Relaxed structures from a DFT study of an ordered monolayer of the thiol C12H26S (R-SH → RS* + ½ H2, R = dodecyl) on bare tetragonal W2N(001), of the β-Mo2N type

They can include metastable forms, forms that only their symmetry keeps from distorting, and reference structures, such as a clean host or a free molecule. Many lattices were held, and may come from another functional. Learned potentials proposed many of the starting structures, and made any amorphous part.

A slab (12 C, 25 H, 4 N, 1 S and 8 W atoms), relaxed in rev-vdW-DF2 with the first 6 atoms held:
50
Lattice="3.0256 -3.0256 0 3.0256 3.0256 0 0 0 42" pbc="T T F"
W 3.026 0 1
N 1.513 -1.513 1.143
W 0 0 1.286
W 1.513 1.513 2.96
N 3.026 0 3.103
W 1.513 -1.513 3.246
N 1.532 1.51 5.069
W 3.032 -2.995 5.153
W 3.079 -0.005 5.352
W 4.48 1.473 7.045
W 1.689 1.427 7.159
N 3.044 -2.929 7.299
S 3.157 0.878 9.137
H 3.05 -2.843 9.853
C 3.237 2.253 10.372
H 1.254 -0.762 10.731
H 4.25 -0.901 11.134
C 2.257 2.028 11.517
H 2.36 0.993 11.892
H 2.419 -2.008 12.305
C 5.511 -0.023 12.676
H 0.495 -0.145 13.049
H 3.501 -0.042 13.479
C 4.534 -0.216 13.835
H 4.566 -1.273 14.163
H 1.786 -1.279 14.706
C 4.819 0.69 15.033
H 2.821 -2.532 15.398
H 2.807 0.724 15.825
C 3.832 0.511 16.186
H 3.826 -0.55 16.5
H 1.121 -0.569 17.08
C 4.134 1.395 17.395
H 2.132 -1.849 17.759
H 2.118 1.435 18.179
C 3.143 1.222 18.545
H 3.134 0.163 18.864
H 0.416 0.147 19.433
C 3.442 2.112 19.751
H 1.445 -1.12 20.108
H 4.459 -0.892 20.554
C 2.463 1.933 20.911
H 2.469 0.876 21.235
H 2.758 -2.162 21.774
C 5.791 -0.19 22.107
H 0.771 -0.387 22.456
H 3.782 -0.159 22.962
C 4.82 -0.362 23.274
H 1.825 1.637 23.673
H 5.06 0.327 24.1

A slab (12 C, 25 H, 4 N, 1 S and 8 W atoms), relaxed in rev-vdW-DF2 with the first 6 atoms held:
50
Lattice="3.0256 -3.0256 0 3.0256 3.0256 0 0 0 42" pbc="T T F"
W 3.026 0 1
N 1.513 -1.513 1.143
W 0 0 1.286
W 1.513 1.513 2.96
N 3.026 0 3.103
W 1.513 -1.513 3.246
W 6.025 -0.004 5.147
N 1.516 1.501 5.068
W 3.03 -0.047 5.353
W 1.552 -1.446 7.046
W 1.601 1.349 7.157
N 5.959 -0.007 7.289
S 2.142 -0.12 9.137
H 5.865 0.089 9.839
C 0.754 -0.162 10.359
H 3.711 1.816 10.697
H 4.094 -1.204 11.143
C 1.031 0.783 11.521
H 2.031 0.561 11.941
H 5.035 0.902 12.232
C 3.014 -2.358 12.635
H 2.965 2.642 12.977
H 3.349 -0.401 13.501
C 3.31 -1.456 13.833
H 4.322 -1.689 14.219
H 4.31 1.673 14.582
C 2.294 -1.597 14.965
H 5.275 0.369 15.28
H 2.64 0.337 15.873
C 2.598 -0.724 16.182
H 3.609 -0.97 16.561
H 3.599 2.392 16.943
C 1.587 -0.881 17.317
H 4.571 1.082 17.622
H 1.937 1.046 18.237
C 1.896 -0.017 18.539
H 2.91 -0.267 18.912
H 5.926 0.077 19.307
C 0.887 -0.185 19.676
H 3.864 1.773 19.961
H 4.266 -1.302 20.64
C 1.206 0.653 20.914
H 2.225 0.399 21.269
H 5.25 0.722 21.714
C 3.241 -2.579 22.059
H 3.196 2.396 22.304
H 3.588 -0.704 23.13
C 3.582 -1.789 23.322
H 1.556 0.964 23.701
H 2.855 -1.985 24.126

A slab (12 C, 25 H, 4 N, 1 S and 8 W atoms), relaxed in rev-vdW-DF2 with the first 6 atoms held:
50
Lattice="3.0256 -3.0256 0 3.0256 3.0256 0 0 0 42" pbc="T T F"
W 3.026 0 1
N 1.513 -1.513 1.143
W 0 0 1.286
W 1.513 1.513 2.96
N 3.026 0 3.103
W 1.513 -1.513 3.246
N 1.517 1.499 5.067
W 6.024 -0.006 5.151
W 3.03 -0.052 5.355
W 1.554 -1.452 7.053
W 1.604 1.345 7.156
N 5.961 -0.014 7.297
S 2.159 -0.097 9.138
H 2.856 2.845 9.869
C 0.792 -0.018 10.384
H 3.828 -2.006 10.758
H 3.931 0.984 11.121
C 4.037 2.011 11.516
H 2.048 -0.923 11.889
H 5.051 -0.857 12.316
C 3.068 2.234 12.68
H 3.192 -2.784 13.058
H 3.1 0.22 13.473
C 3.271 1.252 13.834
H 4.329 1.287 14.159
H 4.334 -1.519 14.712
C 2.367 1.526 15.035
H 5.579 -0.47 15.401
H 2.36 -0.487 15.827
C 2.562 0.541 16.187
H 3.625 0.548 16.498
H 3.643 -2.192 17.089
C 1.679 0.834 17.4
H 1.888 1.86 17.761
H 1.655 -1.179 18.193
C 1.869 -0.152 18.551
H 2.933 -0.155 18.858
H 2.955 -2.871 19.459
C 0.993 0.151 19.766
H 1.208 1.178 20.121
H 3.985 1.168 20.572
C 1.18 -0.83 20.924
H 2.242 -0.837 21.231
H 5.294 -0.504 21.818
C 3.327 2.512 22.134
H 0.522 0.514 22.48
H 3.268 0.503 22.989
C 3.501 1.537 23.297
H 1.511 -1.482 23.675
H 2.836 1.792 24.138

A slab (24 C, 50 H, 12 N, 2 S and 24 W atoms), relaxed in rev-vdW-DF2 with the first 18 atoms held:
112
Lattice="-3.0256 9.0769 0 -6.0513 0 0 0 0 42" pbc="T T F"
W -3.026 0 1
W -6.051 3.026 1
W -3.026 6.051 1
N -1.513 1.513 1.143
N -4.538 4.538 1.143
N -7.564 7.564 1.143
W 0 0 1.286
W -3.026 3.026 1.286
W -6.051 6.051 1.286
W -4.538 1.513 2.96
W -1.513 4.538 2.96
W -4.538 7.564 2.96
N -3.026 0 3.103
N -6.051 3.026 3.103
N -3.026 6.051 3.103
W -1.513 1.513 3.246
W -4.538 4.538 3.246
W -7.564 7.564 3.246
W -3.029 9.074 5.031
N -4.554 1.507 5.086
N -1.514 4.536 5.104
N -4.539 7.593 5.094
W -3.058 2.977 5.205
W -6.027 6.062 5.182
W -3.018 6.051 5.338
W -6.103 3.008 5.35
W -6.089 9.065 5.362
W -4.474 4.587 7.03
W -7.566 7.592 6.99
W -1.421 1.524 7.068
W -1.585 4.549 7.12
N -3.035 9.001 7.136
W -4.592 1.618 7.181
W -4.621 7.414 7.154
N -3.015 2.997 7.413
N -6.158 5.988 7.397
S -3.482 5.954 8.913
S -6.112 2.007 9.155
H -3.132 8.705 9.613
C -6.048 0.517 10.253
H -5.44 5.743 10.29
H -3.899 0.597 10.357
H -4.081 3.568 10.418
C -4.365 5.701 10.533
H -0.881 0.581 10.91
H -1.805 4.512 11.043
C -4.753 0.462 11.051
H -7.591 7.384 11.052
C -3.976 4.374 11.169
H -4.109 6.562 11.173
H -2.321 2.185 11.725
H -4.717 1.302 11.768
C -2.587 4.328 11.807
C -7.615 8.21 11.792
H -4.724 4.154 11.953
H -5.472 8.355 12.004
H -8.5 8.027 12.433
C -2.334 2.983 12.491
H -2.501 5.144 12.551
H -6.237 3.116 12.659
H -6.162 6.01 12.664
C -6.352 8.166 12.651
H -3.194 2.754 13.153
H -0.802 0.774 13.31
C -1.053 2.928 13.32
C -6.161 6.843 13.391
H -6.375 8.997 13.382
H -4.012 7.011 13.576
C -0.849 1.598 14.048
H -7.112 3.751 14.06
H -7.033 6.666 14.051
H -4.626 4.645 14.17
C -4.883 6.793 14.227
H -4.76 1.784 14.302
H -1.738 1.389 14.676
C -5.649 1.567 14.926
C -4.66 5.453 14.925
H -8.408 8.494 14.909
H -4.904 7.604 14.98
H -2.516 5.641 15.134
H -5.535 5.227 15.566
C -5.44 0.237 15.651
H -5.703 2.386 15.668
H -3.098 3.264 15.679
C -3.39 5.406 15.773
H -3.304 0.435 15.91
H -0.278 0.019 16.274
C -4.193 0.216 16.534
C -3.168 4.054 16.451
H -3.428 6.202 16.54
H -6.942 7.144 16.536
H -7.085 4.257 16.739
H -4.059 3.804 17.059
H -1.649 1.867 17.232
H -4.254 1.038 17.27
C -1.928 4.006 17.342
C -6.995 7.971 17.27
H -4.86 8.206 17.486
H -7.873 7.752 17.91
C -1.718 2.647 18.012
H -2.001 4.793 18.117
H -5.396 5.808 18.112
C -5.728 7.966 18.128
H -5.616 2.813 18.322
H -2.613 2.398 18.611
C -5.48 6.634 18.837
C -6.528 2.592 18.901
H -5.787 8.781 18.873
H -6.401 1.597 19.356
H -4.55 6.657 19.428
H -6.307 6.388 19.523
H -6.587 3.331 19.717

A slab (24 C, 50 H, 12 N, 2 S and 24 W atoms), relaxed in rev-vdW-DF2 with the first 18 atoms held:
112
Lattice="-3.0256 9.0769 0 -6.0513 0 0 0 0 42" pbc="T T F"
W -3.026 0 1
W -6.051 3.026 1
W -3.026 6.051 1
N -1.513 1.513 1.143
N -4.538 4.538 1.143
N -7.564 7.564 1.143
W 0 0 1.286
W -3.026 3.026 1.286
W -6.051 6.051 1.286
W -4.538 1.513 2.96
W -1.513 4.538 2.96
W -4.538 7.564 2.96
N -3.026 0 3.103
N -6.051 3.026 3.103
N -3.026 6.051 3.103
W -1.513 1.513 3.246
W -4.538 4.538 3.246
W -7.564 7.564 3.246
N -4.532 1.516 5.068
W -3.04 3.013 5.065
N -1.523 4.528 5.085
N -4.524 7.553 5.106
W -6.051 0.026 5.177
W -6.097 6.037 5.19
W -6.041 9.048 5.348
W -6.033 3.013 5.363
W -3.047 5.997 5.36
W -1.49 1.62 7.039
W -4.494 4.537 7.017
W -4.513 1.329 7.149
W -4.529 7.477 7.118
W -7.521 7.603 7.056
N -3.099 3.031 7.194
W -7.436 4.491 7.181
N -6.04 6.04 7.426
N -3.134 9.043 7.351
S -6.782 8.934 9.042
S -6.99 3.003 9.149
H -3.28 3.02 9.801
H -2.975 8.744 9.95
H -7.851 6.499 10.215
C -2.338 3.07 10.375
C -8.021 8.643 10.391
H -2.221 0.978 10.846
H -2.274 4.062 10.854
C -7.785 7.27 11.01
H -4.847 0.374 11.126
H -5.622 7.408 11.057
C -2.245 1.937 11.394
H -6.111 5.03 11.55
H -2.56 7.061 11.715
C -6.45 7.161 11.749
H -6.179 2.176 11.761
H -3.184 1.931 11.984
C -1.051 1.998 12.347
C -6.197 5.783 12.358
H -6.421 7.927 12.549
H -3.899 8.927 12.454
H -4.067 6.027 12.611
H -1.153 2.864 13.028
H -7.073 5.485 12.969
H -4.557 3.624 13.117
C -0.898 0.707 13.154
C -4.942 5.751 13.23
H -4.811 0.894 13.427
H -1.799 0.552 13.78
C -4.677 4.403 13.895
C -5.705 0.667 14.042
H -5.021 6.534 14.01
H -8.477 7.593 13.984
H -2.556 4.688 14.212
H -5.566 4.106 14.487
H -3.092 2.276 14.741
C -8.525 8.399 14.742
H -5.76 1.473 14.797
C -3.449 4.41 14.806
H -6.386 8.599 14.992
H -3.361 8.171 15.365
C -3.198 3.073 15.502
H -6.951 6.21 15.521
H -3.563 5.206 15.568
C -7.27 8.352 15.613
H -7.124 3.328 15.805
H -4.09 2.802 16.099
C -7.042 7 16.292
H -4.302 0.067 16.384
H -1.633 0.937 16.385
C -1.968 3.077 16.408
H -4.917 7.248 16.594
H -7.936 6.736 16.889
C -1.73 1.751 17.13
H -5.484 4.84 17.119
H -2.064 3.889 17.154
C -5.809 6.98 17.194
H -5.663 2.041 17.414
H -2.621 1.497 17.739
C -5.562 5.637 17.883
C -6.544 1.77 18.027
H -5.905 7.773 17.961
H -3.126 8.7 18.013
H -3.432 5.892 18.123
H -6.441 5.375 18.505
C -0.23 0.444 18.737
H -3.951 3.475 18.705
H -6.65 2.579 18.773
C -4.303 5.629 18.753
H -1.072 0.172 19.395
H -5.372 0.49 19.359
C -4.046 4.29 19.442
H -4.378 6.43 19.511
H -3.12 4.313 20.038
H -4.874 4.026 20.121

A slab (24 C, 50 H, 12 N, 2 S and 24 W atoms), relaxed in rev-vdW-DF2 with the first 18 atoms held:
112
Lattice="-3.0256 9.0769 0 -6.0513 0 0 0 0 42" pbc="T T F"
W -3.026 0 1
W -6.051 3.026 1
W -3.026 6.051 1
N -1.513 1.513 1.143
N -4.538 4.538 1.143
N -7.564 7.564 1.143
W 0 0 1.286
W -3.026 3.026 1.286
W -6.051 6.051 1.286
W -4.538 1.513 2.96
W -1.513 4.538 2.96
W -4.538 7.564 2.96
N -3.026 0 3.103
N -6.051 3.026 3.103
N -3.026 6.051 3.103
W -1.513 1.513 3.246
W -4.538 4.538 3.246
W -7.564 7.564 3.246
N -4.533 1.516 5.098
N -7.559 4.538 5.081
W -6.07 6.047 5.088
N -4.526 7.532 5.078
W -3.006 3.069 5.206
W -3.029 9.073 5.177
W -6.04 9.061 5.319
W -6.014 3.023 5.356
W -2.999 6.055 5.366
W -1.548 1.48 7.021
W -7.509 7.596 7.024
W -4.411 1.42 7.138
W -4.604 4.503 7.063
W -4.511 7.632 7.117
W -7.484 4.427 7.179
N -6.047 6.093 7.204
N -6.029 0.035 7.357
N -3.034 3.042 7.399
S -3.054 0.028 8.763
S -5.965 3.857 9.108
H -6.014 6.148 9.919
H -8.095 7.773 10.319
H -5.614 0.376 10.428
C -5.975 5.168 10.42
C -3.47 0.109 10.587
H -2.041 5.041 10.79
H -3.286 1.152 10.893
H -5.007 5.08 10.945
C -7.921 8.728 10.856
H -5.765 8.529 11.082
H -1.047 2.799 11.419
C -7.15 4.965 11.37
H -3.463 6.865 11.953
C -7.122 3.641 12.137
H -7.157 5.8 12.098
H -4.289 8.375 12.363
C -8.181 8.515 12.353
H -3.202 3.523 12.48
C -3.422 7.743 12.627
H -6.181 3.576 12.72
H -7.333 7.947 12.783
H -5.172 0.41 12.882
C -2.266 3.48 13.075
H -2.212 1.317 13.192
H -4.683 5.479 13.611
H -2.307 4.34 13.771
C -2.243 2.183 13.883
H -5.695 6.876 14.01
C -3.564 7.271 14.073
H -4.377 2.121 14.229
C -4.762 6.348 14.294
H -2.639 6.736 14.37
H -1.307 2.134 14.475
H -3.64 8.146 14.747
C -3.442 2.042 14.82
H -6.469 8.957 14.906
H -5.934 4.014 15.294
H -3.457 2.897 15.525
C -3.455 0.735 15.61
H -6.993 5.38 15.68
C -4.88 5.853 15.734
H -5.59 0.713 15.946
C -6.042 4.888 15.966
H -3.932 5.355 16.022
H -2.522 0.654 16.203
H -4.985 6.723 16.412
C -4.66 0.608 16.541
H -7.753 7.523 16.595
H -1.141 2.561 17.021
H -4.66 1.453 17.256
C -7.728 8.366 17.312
H -2.195 3.935 17.389
C -6.136 4.411 17.415
C -1.242 3.448 17.677
H -5.182 3.922 17.699
H -3.806 8.424 17.685
H -6.79 8.249 17.891
H -6.237 5.289 18.081
H -3.019 6.107 18.245
C -2.872 8.261 18.259
H -2.448 1.155 18.774
H -5.85 0.006 19.001
C -2.962 6.922 18.991
C -1.33 2.994 19.135
H -3.468 2.559 19.172
C -2.511 2.06 19.401
H -6.437 2.489 19.413
H -5.104 7.007 19.389
H -8.078 6.753 19.558
H -1.405 3.884 19.787
C -4.16 6.841 19.935
H -4.228 5.858 20.427
H -2.546 1.736 20.453
H -4.096 7.609 20.724
